* RbAgPu2Se4 (Cmcm): r2SCAN+rVV10 sizes of spin moments (with spin-orbit coupling, Pu) 4.67 μB, net spin moment (with spin-orbit coupling) 9.73 μB per formula unit
* rhombohedral TlFe(CO$_{3}$)$_{2}$ (R$\bar{3}$): r2SCAN+U sizes of spin moments (with spin-orbit coupling, Fe) 4.05 μB
* orthorhombic cerium gold phosphide (Ce$_{2}$AuP$_{3}$) (Pnma): r2SCAN meta-GGA sizes of spin moments (with spin-orbit coupling, Ce) 0.89 μB, net spin moment (with spin-orbit coupling) 1.89 μB per formula unit
* monoclinic sodium lithium neptunium selenide (Na$_{2}$LiNp$_{3}$Se$_{6}$) (C2/m): r2SCAN+rVV10 sizes of spin moments (with spin-orbit coupling, Np) 3.60 μB, net spin moment (with spin-orbit coupling) 11.63 μB per formula unit
* orthorhombic copper magnesium platinum oxide (CuMgPt$_{2}$O$_{6}$) (Cmmm): r2SCAN+U sizes of spin moments (with spin-orbit coupling, Cu) 0.60 μB
* monoclinic potassium cadmium platinum oxide (K$_{3}$Cd$_{2}$PtO$_{6}$) (C2/m): r2SCAN meta-GGA sizes of spin moments (with spin-orbit coupling, Pt) 0.21 μB, net spin moment (with spin-orbit coupling) 0.69 μB per formula unit
* triclinic Sc-Hf compound Sc$_{13}$Hf$_{2}$ (P$\bar{1}$): r2SCAN meta-GGA sizes of spin moments (with spin-orbit coupling, Hf) 0.13 μB
* orthorhombic copper mercury palladium oxide (CuHgPdO$_{4}$) (Imma): r2SCAN+U sizes of spin moments (with spin-orbit coupling, Cu) 0.67 μB